First-principles data

compound & method & specific interfacial energy [J/m^2] \\
\hline
Ti2Ga on Si(111) & DFT (r2SCAN) & 0.15 \\
NbS/SiGe(110) metal-semiconductor junction & DFT (r2SCAN) & 0.68 \\
Zn on AlGaAs2(110) & DFT (r2SCAN) & 0.74 \\
La3Sn7/AlN(10-10) metal-semiconductor junction & DFT (r2SCAN) & 1.01 \\
RhPb2 on AlAs(001) & DFT (r2SCAN) & 0.61 \\
Au5Sn/InGaP2(001) metal-semiconductor junction & DFT (r2SCAN) & 0.28 \\
V2Ga5/AlGaN2(0001) metal-semiconductor junction & DFT (r2SCAN) & 1.41 \\
PdGe/AlGaN2(000-1) metal-semiconductor junction & DFT (r2SCAN) & 1.98 \\